Simulation summary

Crystal & System & Method & Remark & Quadrupole coupling eQVzz/h of ²⁵Mg [MHz] & Net spin on the atom (in its Voronoi cell) [electrons] \\
\hline
MgO & (Sc_Mg + V_Mg) complex, charge 0, spin 1/2, about Cs symmetry, nucleus: Mg with 6 O at 2.01 to 2.22 Å, 2.22 Å from the atom with the most spin & PBEsol on HSE06 geometries & HSE06, which gave the structure, may spread the hole too far & 2.48 & 0.006 \\